DFT results

Compound & Space group & System & Functional & Remark & Ionization potential [eV] \\
\hline
In2AlP3 & Cm & (010) surface, 12.2 Å film & HSE12 & - & 6.0 \\
Ga$_{2}$S$_{3}$ & #36 & nanosheet, 1 layer & mBEEF & - & 7.2 \\
In$_{3}$AlN$_{3}$P(010) surface & #8 & 10.7 Å film & HSEsol & - & 4.9 \\
Sn$_{2}$TeS$_{6}$ & #162 & nanosheet, 2 layers & HSE12s & - & 6.4 \\
Na2CdTiO4 & I-4 & (100) surface, 10.2 Å film & DFT-HSE06 & - & 6.9 \\
BeZnTe$_{2}$(11$\bar{2}$0) surface & #156 & 6.2 Å film & PBEsol+D3(BJ) & - & 5.6 \\
SrAs$_{2}$O$_{6}$(10$\bar{1}$1) surface & #193 & 5.9 Å film & DFT-HSE06 & - & 8.3 \\
HfZrS2Se2 & P21/m & sheet, 1 layer & r2SCAN+D3(BJ)-ATM & - & 6.2 \\
CaZrO3 & Cmcm & (010) surface, 5.2 Å film & DFT-PBEsol & - & 3.3 \\
InGaNAs(11$\bar{2}$0) surface & #160 & 5.6 Å film & r2SCAN+D3(BJ) & - & 5.0 \\
AuCl$_{2}$K(11$\bar{2}$0) surface & P6$_{3}$/mmc, #194 & 9.9 Å thick layer & MS1 & - & 6.1 \\
FeF$_{2}$(110) surface & #12 & 12.0 Å film & HISS & not the ground state; doubtful: this k-mesh is coarse for a metal & 6.4 \\
Bi$_{2}$Sb$_{4}$S$_{4}$Te$_{5}$ & #8 & nanosheet, 2 layers & vdW-DF-cx & - & 5.1 \\
Rb2MgCl2I2 & I4/mmm & (100) surface, 5.1 Å film & HISS+SOC & - & 6.5 \\
MgPbF$_{6}$(11$\bar{2}$0) surface & #148 & 5.3 Å film & DFT-HSE06 & - & 10.6 \\
ordered Cd$_{0.8}$Hg$_{0.2}$Te(100) surface & #119 & 4.6 Å film & r2SCAN+D3(BJ)-ATM & - & 5.5 \\
Rb3HCl2 & - & (11-20) film, about 9 Å thick ({110} on the underlying cubic axes) & DFT-r2SCAN & - & 3.9 \\
Bi$_{2}$Sb$_{2}$Se$_{3}$Te$_{3}$ & - & neutral Sb antisite on the Te site (SbTe) (3-fold site) in a sheet, 20-atom cell & DFT-HSE06 & doubtful & 5.4 \\
SrAgBi(11$\bar{2}$0) surface & #186 & 9.8 Å film & DFT-HSE06 & - & 3.7 \\
Si$_{3}$Ge$_{2}$Sn(010) surface & #8 & 8.0 Å film, hydrogen-capped & DFT-PBEsol & - & 4.5 \\
Li$_{4}$SeO$_{5}$(001) surface & #15 & 7.8 Å film & DFT (LDA) & - & 5.6 \\
SrCrF$_{6}$(11$\bar{2}$0) surface & #166 & 10.7 Å film & DFT-HSE06 & doubtful: this k-mesh is coarse for a metal & 9.9 \\
InAl$_{2}$NAs$_{2}$(010) surface & #8 & 3.7 Å film & r2SCAN+D3(BJ) & - & 5.8 \\
TlZnCl$_{3}$(001) surface & #12 & 9.7 Å film & vdW-DF3-opt1 & - & 7.3 \\